| compound | space group | system | functional | remark | result |
|---|---|---|---|---|---|
| vitreous WO3 | - | one He atom, at the migration bottleneck of one glass model, centred 3.65 Å from the nearest atom before gas insertion, tightest contact 3.64 Å from guest He to host O | r²SCAN on r²SCAN+rVV10 geometries | not checked against measurements; a learned potential made the glass; its cells are open ones, with large voids; the top is approximate, as no saddle converged | overall permeation barrier along the optimal minimum-energy path (MEP) through the glass, referenced to the isolated gas species 0.00 eV |
| monoclinic hafnium oxide | P2_1/c, monoclinic | Cu interstitial next to Sc substituting for Hf, charge -2, atom: Cu with 4 O at 1.94 to 2.43 Å, 1 Sc at 2.55 Å and 4 Hf at 2.55 to 2.84 Å, part of the defect | r²SCAN ΔSCF | such values missed their lab check, which had only other elements | Cu 2p BE shift referenced to the copper-on-hafnium defect with charge -3 2.09 eV; initial-state component of the Cu 2p XPS chemical shift, referenced to copper substituting for hafnium in the -3 charge state 2.83 eV; core-hole screening contribution to the Cu 2p binding-energy shift with respect to substitutional Cu_Hf with charge -3 -0.74 eV |
| polar Pca2₁ phase of Hf0.5Zr0.5O2 with 6.25 cat.% Ce | - | ε = +3% (biaxial), (001) film, Hf15Zr15Ce2O64 SQS supercell, uniform P reversal along the tetragonal-mediated path | HSE06 on r²SCAN+rVV10 geometries | not checked against measurements; the path passes a structure below both polar states; the tetragonal structure is no minimum here, so the path may pass by others | polarization switching barrier 29.1 meV per formula unit |
| the reaction CuCl* + Al* → AlCl* + Cu* on Al/Cu-terminated η2-CuAl(001) (axes b < c < a) | - | - | r²SCAN+rVV10//rev-vdW-DF2 | the same calculation in rev-vdW-DF2 missed its lab check; the saddle is only one stage's, and another may be higher; DFT didn't follow the whole path | transition-state energy relative to the separately adsorbed reactants 0.73 eV |